* interstitial Ir in low-density vitreous SiO₂, in the +2 charge state, mean over the most stable site of each cell: r2SCAN meta-GGA (remark: this method missed its lab check; the glass is a bond-switching model) d_NN of Ir 2.02 Å